First-principles data

When Ni7Ca3SiGe (space group R3m) is calculated with LAK (remark: doubtful: it includes the strain energy of another functional's geometry), the mixing energy relative to Ca3Ni7Si2 and Ca3Ni7Ge2 in the R-3m structure is 3.860 meV atom⁻¹.